Computed values

At the transition-state theory on HSE06-D3(BJ)//r2SCAN+rVV10 with a ωB97M-V cluster correction level, the reaction P(SiH3)3(g) → P(SiH3)2* + SiH3* (dissociative adsorption) at two bonded surface atoms (bare Si and bare Si) on otherwise H-covered Si(110) (1.25 nm² cell) (remark: r2SCAN+rVV10 missed its lab check on barriers) shows a log₁₀ of the first-order rate constant for reaction from the adsorbed state, in s⁻¹, at 400 °C of 10.6, a log₁₀ of the first-order rate constant for reaction from the adsorbed state, in s⁻¹, at 600 °C of 11.1, a log₁₀ of the first-order rate constant for reaction from the adsorbed state, in s⁻¹, at 800 °C of 11.4 and a log₁₀ of the first-order rate constant for reaction from the adsorbed state, in s⁻¹, at 1000 °C of 11.6.